DFT results

orthorhombic CaFeNb<sub>2</sub>N<sub>4</sub> (#63) by r2SCAN meta-GGA → volume 11 Å³ per atom
triclinic C<sub>14</sub>H<sub>36</sub>Cd<sub>2</sub>Cl<sub>8</sub>N<sub>6</sub> (#2) by r2SCAN + SOC → valence spin splitting 0.00 meV, valence spin splitting coefficient α 0.00 eV Å, conduction spin splitting 0.00 meV, conduction spin splitting coefficient α 0.00 eV Å
hexagonal LaHTe (#187) by r2SCAN meta-GGA → energy above hull 0.0 meV/atom, cohesive energy 4.33 eV/atom, density 6.41 g/cm³, formation energy with spin-orbit coupling -1.485 eV/atom
Y5Mg13Zn5 (Cmcm) by r2SCAN meta-GGA → formation energy -0.2 eV per atom
MgNb4Pt5 (P4/mmm) by r2SCAN meta-GGA → electrons per atom (filled shells, Nb 4d) 4.2, band centre from the Fermi level (filled shells, Nb 4d) -2.62 eV, electrons per atom (filled shells, Pt 5d) 8.9, band centre from the Fermi level (filled shells, Pt 5d) -4.10 eV
orthorhombic HfVB<sub>4</sub> (#71) by r2SCAN meta-GGA → nearest neighbours (B–B) 1.76 Å, nearest neighbours (Hf–B) 2.41 Å, nearest neighbours (V–B) 2.41 Å
monoclinic Rh<sub>3</sub>IrPt<sub>4</sub> (#12) by r2SCAN meta-GGA → mean interband ε2 from 800 to 2500 nm 72
RhPtAuIn (Pmmm) by r2SCAN meta-GGA → width of hyperbolic range 0.00 eV, mean interband ε2 from 800 to 2500 nm 29